First-principles data

- lanthanum manganese nickel oxide (La₂MnNiO₆) [P2₁/c, no. 14], (010) face, 10.8 Å slab: DFT-r2SCAN electron affinity χ 4.31 eV
- BiPbO₂Cl [Cmcm, no. 63], (110) face, 10.2 Å slab: DFT (LDA) electron affinity χ 3.56 eV
- K₃OBr [P4/mbm, no. 127], (100) face, 14.5 Å slab: HISS electron affinity χ 0.61 eV
- calcium lanthanum copper telluride (CaLaCuTe₃) [P2₁/m, no. 11], (010) face, 6.4 Å slab: DFT-HSE06 electron affinity χ 3.49 eV
- strontium calcium antimonide (SrCaSb) [I4/mmm, no. 139], (100) face, 4.8 Å slab: r2SCAN+D3(BJ)+SOC electron affinity χ 2.15 eV
- VHfTaO6 [P42nm], (100) surface, 4.7 Å film: DFT-r2SCAN electron affinity χ 4.12 eV
- low cristobalite (SiO₂), (101) face, 4.1 Å slab: r2SCAN+D4 electron affinity χ 2.25 eV [measured: SiO2 (amorphous): electron affinity = 0.9 eV (300 K, approximate)]
- barium palladium oxide (BaPdO₃) [P6₃mc, no. 186], (10-10) face, 4.9 Å slab: DFT-HSE06 electron affinity χ 1.49 eV
- Ga2Al3P5 [C2], (100) surface, 17.3 Å film: DFT-HSE06 electron affinity χ 4.37 eV
- ordered Cd₀.₄Zn₀.₆S₀.₆Se₀.₄ [R3m, no. 160], (11-20) face, 6.0 Å slab: DFT-r2SCAN electron affinity χ 3.77 eV
- SiP2, sheet: DFT (LDA) electron affinity χ 4.32 eV
- Zn₂MgSe₂Te [Cm, no. 8], (010) face, 8.3 Å slab: DFT-PBEsol electron affinity χ 3.60 eV
- Al₂In₃N₂P₃ [Imm2, no. 44], (100) face, 3.8 Å slab: DFT-r2SCAN electron affinity χ 4.10 eV
- cesium lead iodide (CsPbI₃) [Cmcm, no. 63], (110) face, 9.0 Å slab: mTASK electron affinity χ 2.02 eV
- PbFrCO₃F [P-6m2, no. 187], (11-20) face, 8.1 Å slab: r2SCAN+rVV10 electron affinity χ 1.82 eV
- ordered InP₀.₅As₀.₅ [Pmn2₁, no. 31], (110) face, 8.2 Å slab: revTPSS electron affinity χ 4.01 eV
- ordered In₀.₄Ga₀.₂Al₀.₄Sb [I-4m2, no. 119], (100) face, 8.9 Å slab: DFT-HSE06 electron affinity χ 3.77 eV
- lithium yttrium arsenide (Li₃YAs₂), (10-10)-oriented film, ~11 Å thick, indexed on the ordered crystal's axes, outermost Li replaced by Na: DFT-PBEsol electron affinity χ 2.93 eV
- intermetallic BaMg₂Bi₂ [I4/mmm, no. 139], (101) face, 17.6 Å slab: DFT-HSE06 electron affinity χ 3.64 eV
- BSe, isolated sheet: DFT-PBEsol electron affinity χ 2.82 eV
- ordered Ga₀.₆Al₀.₄As [I-4m2, no. 119], (100) face, 6.0 Å slab: TM electron affinity χ 4.91 eV
- ordered MoS₁.₅Te₀.₅ [C2/m, no. 12], isolated sheet, 2-layer slab: DFT (LDA) electron affinity χ 4.85 eV
- hafnium vanadium oxide (HfVO₄) [P2₁/c, no. 14], (001) face, 9.7 Å slab: DFT-r2SCAN electron affinity χ 5.16 eV
- potassium thallium bromide (KTl₂Br₃) [Immm, no. 71], (010) face, 16.4 Å slab: DFT-HSE06 electron affinity χ 2.09 eV